First-principles data

formula, symmetry, method, result
Mo2Rh2Pt, C2/c, r²SCAN, Mo-4d N(EF) per eV per Mo atom 0.93; Rh-4d N(EF) per eV per Rh atom 0.65; Pt-5d N(EF) per eV per Pt atom 0.45
Ca2Cu4GeSi, P-3m1, r²SCAN, Cu 3d electron count per atom (filled states) 9.8; band center ε_3d − EF of occupied Cu states -3.59 eV; Ge 4s electron count per atom (filled states) 1.6; band center ε_4s − EF of occupied Ge states -9.36 eV; Ge 4p electron count per atom (filled states) 3.9; band center ε_4p − EF of occupied Ge states -3.34 eV
Sr2AgAu3Sn4, P-4m2, r²SCAN, distance between the nearest gold and tin atoms 2.68 Å; distance between the nearest silver and tin atoms 2.77 Å; distance between the nearest strontium and tin atoms 3.55 Å
Sr4P2O, Cmce, r2SCAN+rVV10, G 32.3 GPa; elastic modulus 80.9 GPa; Poisson's ratio 0.25; D_calc 3.89 g/cm³; bulk modulus (K) 53.7 GPa; universal elastic anisotropy index 0.74
Sr2ScPt4Sn3, P-4m2, r²SCAN, Sc quadrupolar coupling magnitude 15.7 MHz; position of the highest-frequency peak in the scandium NQR spectrum 3.36 MHz
Sr4Mg3In, P4/mmm, r²SCAN, real permittivity ε′ at 633 nm -5.2; ε2 at 633 nm 13
ZrIn3, Pm-3m, r²SCAN, reflectance dip wavelength 660 nm; reflectivity at the dip 53 %
FeC6N2H4Br2, Pmc21, r2SCAN+rVV10, mean Bader charge on iron atoms 1.35 e; mean Bader charge on carbon atoms 0.36 e; mean Bader charge on nitrogen atoms -1.34 e; mean Bader charge on hydrogen atoms 0.11 e; mean Bader charge on bromine atoms -0.63 e
ZnAmCl4, I41/a, r2SCAN+rVV10, Am-site μ_spin magnitude (incl. SOC) 6.41 μ_B
La2Ni4Sn3Ge, P-4m2, r²SCAN, mean Bader charge on lanthanum atoms 1.53 e; mean Bader charge on nickel atoms -0.54 e; mean Bader charge on tin atoms -0.17 e; mean Bader charge on germanium atoms -0.37 e
Sr3Pd2Al, P21/c, r²SCAN, distance between the nearest palladium and aluminum atoms 2.50 Å; distance between the nearest strontium and palladium atoms 3.06 Å
C13H13AgN2O2S, P-1, r2SCAN+rVV10 shifted to the HSE06 gap, "n (λ = 589 nm, E at 44° to b) 1.66; n (λ = 589 nm, E at 54° to b) 1.91; 589 nm refractive index for polarization 42° off the c-axis 1.95"
CsMnPO3F3, C2221, r2SCAN+U, valence-band separation Ev1 − Ev2 within the VBM spin channel 0.52 eV
CrNbO4, C2/m, r2SCAN+U, valence-band separation Ev1 − Ev2 within the VBM spin channel 0.27 eV
SrCuAtO6, P312, r²SCAN, valence-band hole effective mass within the ab plane 10 m0; hole eff. mass (c direction) 31 m0
La2Ir4InSn3, P-4m2, r²SCAN, real permittivity ε′ at 633 nm 2.1; ε2 at 633 nm 17